Compound & Space group & Functional & Remark & N(E) within ~0.2 eV of E$_{F}$ [states/eV per atom] \\
\hline
tetragonal RhTi$_{2}$ & I4/mmm & AM05 & doubtful: the average over energy may be far from the value at the Fermi level itself, and can even change the other way & 0.483 \\